- a parallel bilayer of CdI2-type ZnCl2 on GaS in AbbA CaB stacking, sites lettered from the bottom, anions in capitals, strained to a common lattice: rev-vdW-DF2 (remark: not checked against measurements) total energy with respect to AbbA BcA stacking 0.51 meV per unit cell, interlayer gap Δz between the interfacial atomic planes 3.122 Å, electrostatic potential offset between vacuum plateaus (top minus bottom) 85.3 mV, interlayer C-mode frequency (rigid-layer approximation) 16.2 cm⁻¹, layer-breathing mode (LBM) frequency for rigid layers 32.6 cm⁻¹